Simulation summary

compound, space group, functional, lattice constant a [Å], lattice constant b [Å], lattice constant c [Å], density [g/cm³], mean distance to the nearest neighbour [Å], β of the conventional cell [°]
Hf2S3Te, Pm, r2SCAN+D3(BJ), 6.303, 3.711, 6.414, 6.428, 2.591, 90.71